compound	symmetry	experiment	theory	result
spinel ZnCr<sub>2</sub>S<sub>4</sub>	Fd-3m	-	r2SCAN meta-GGA	isotropic Poisson's ratio 0.289; elastic constant C11 144 GPa; elastic constant C12 71.6 GPa; elastic constant C13 71.6 GPa; elastic constant C33 144 GPa
TlCl	Pm-3m	Poisson's ratio = 0.33 (CsCl type, 300 K, Hill average from single-crystal constants, ultrasonic pulse), C11 = 40.3 GPa (cubic, single crystal, 298 K), C12 = 15.37 GPa (cubic, single crystal, 298 K)	r2SCAN meta-GGA	isotropic Poisson's ratio 0.325; elastic constant C11 47.4 GPa; elastic constant C12 18.7 GPa; elastic constant C13 18.7 GPa; elastic constant C33 47.4 GPa
cubic SrGeO<sub>3</sub>	-	-	r2SCAN meta-GGA	isotropic Poisson's ratio 0.213; elastic constant C11 336 GPa; elastic constant C12 120 GPa; elastic constant C13 120 GPa; elastic constant C33 336 GPa; elastic constant C44 159 GPa